Calculated properties

At the DFT (LDA) level, cubic ZnSO₄ (zinc sulfate) in F4̄3m (remark: doubtful) shows a hole effective mass mh* harmonically averaged over directions of 6.403 m0. At the DFT-HSE06 level, tetragonal SnF₂ (stannous fluoride) in P4₁2₁2 (uniaxial [100] strain of -0.8%) shows a calculated direct band gap of 4.960 eV.